Computed values

6-atom Mo nanocluster on a single-layer 1T-SnS2 nanosheet, lowest-energy structure lying parallel to the surface / r²SCAN+rVV10 (remark: the flat form isn't level) / minimum intra-cluster Mo-Mo bond length 2.18 Å / closest contact with a surface S atom 2.29 Å / Q_Bader of the cluster 3.60 e / total Hirshfeld spin moment of the cluster 1.3 Bohr magnetons / cluster–support adhesion energy, E_adh (gas-phase cluster fixed in the adsorbed geometry as reference, positive for binding) 10.20 eV
2-atom Mo cluster on the Cu(100) surface, lowest-energy structure lying parallel to the surface / r²SCAN+rVV10 / minimum intra-cluster Mo-Mo bond length 2.06 Å / closest contact with a surface Cu atom 2.56 Å / Q_Bader of the cluster 0.53 e / total Hirshfeld spin moment of the cluster 0.0 Bohr magnetons / cluster–support adhesion energy, E_adh (gas-phase cluster fixed in the adsorbed geometry as reference, positive for binding) 4.93 eV
2-atom Mo cluster on Ru(0001), with a full layer of H in fcc hollows, lowest-energy structure found, surface reactions included / r²SCAN+rVV10 (remark: it reacts with the surface, and a lower structure may well be missing) / minimum intra-cluster Mo-Mo bond length 2.33 Å / closest contact with a surface H atom 1.89 Å / Q_Bader of the cluster 1.61 e / total Hirshfeld spin moment of the cluster 0.0 Bohr magnetons / cluster–support adhesion energy, E_adh (gas-phase cluster fixed in the adsorbed geometry as reference, positive for binding) 6.33 eV
Mo5 cluster adsorbed on monolayer MoTe2, lowest-energy structure lying parallel to the surface / r²SCAN+rVV10 (remark: the flat form isn't level) / minimum intra-cluster Mo-Mo bond length 2.05 Å / closest contact with a surface Te atom 2.65 Å / Q_Bader of the cluster 0.93 e / total Hirshfeld spin moment of the cluster 0.0 Bohr magnetons / cluster–support adhesion energy, E_adh (gas-phase cluster fixed in the adsorbed geometry as reference, positive for binding) 4.40 eV
Mo2 adsorbed on NH2-terminated α-cristobalite SiO2(101) with 4.9 groups per nm², lowest-energy 3D or upright configuration / r²SCAN+rVV10 (remark: may include a change of the surface itself; the surface is metastable, as it has a lower form) / minimum intra-cluster Mo-Mo bond length 2.00 Å / closest contact with a surface N atom 2.45 Å / Q_Bader of the cluster 0.02 e / total Hirshfeld spin moment of the cluster 0.3 Bohr magnetons / cluster–support adhesion energy, E_adh (gas-phase cluster fixed in the adsorbed geometry as reference, positive for binding) 1.32 eV
Mo_5 on TiN(111) whose next N layer is fully replaced by F, lowest-energy 3D or upright configuration / r²SCAN+rVV10 (remark: an idealized termination) / minimum intra-cluster Mo-Mo bond length 2.21 Å / closest contact with a surface F atom 2.20 Å / Q_Bader of the cluster 0.98 e / total Hirshfeld spin moment of the cluster 1.0 Bohr magnetons / cluster–support adhesion energy, E_adh (gas-phase cluster fixed in the adsorbed geometry as reference, positive for binding) 1.99 eV